trigonal Ni2In3(10-10)/rhombohedral CdCN2(01-12) Schottky contact / r2SCAN+rVV10 with HSE06 band edges (remark: this method failed a lab check: a barrier's change between two metals on one substrate) / electron injection barrier 2.13 eV / hole injection barrier 1.47 eV
a-Hf0.5Zr0.5O1.45N0.36/Si heterojunction / dielectric-dependent PBE0 (remark: a learned potential made the glass; this method failed its lab check) / calculated Eg,ins 4.312 eV
CoSn2 on N-terminated diamond(111) / r2SCAN with HSE06 band edges (remark: this method failed its lab check) / electron injection barrier 1.03 eV / hole injection barrier 4.27 eV
Sc2O3(110) covered by Sb(0001) / r2SCAN+rVV10 (remark: this method failed a lab check: a work of adhesion's change between two substrates) / separation work 0.48 J m-2 / Wad (capped at 2γ_metal) 0.48 J m-2 / contact angle (CA) 54 degrees
tetragonal AgInS2(110)/tetragonal ZnSnP2(110) interface / r2SCAN+rVV10 / ideal work of adhesion 1.53 J m-2 / distance between the closest film and substrate atoms 2.40 Å / interfacial dipole 0.24 eV
F-43m GaAs(110) on P-4m2 AlGaAs2(100) [zincblende (110)], fit 3 / HSE06 hybrid DFT (remark: this method missed its lab check) / VBM of the film relative to the substrate 0.24 eV / CBM of the film relative to the substrate -0.18 eV; vs observed: the interface of GaAs with Ga0.5Al0.5As: valence band offset 210 meV (GaAs's edge is the higher, deduced from modulation-doped p-channel heterojunction)
Fm-3m MgSe(100) on R3m BaTiO3(11-20) / r2SCAN+rVV10 / ideal work of separation (W_sep) 0.94 J m-2 / shortest nearest-neighbor distance across the interface 2.02 Å / interfacial dipole 1.33 eV
BP(110) with a Zn overlayer / r2SCAN meta-GGA / interface energy 1.38 J m-2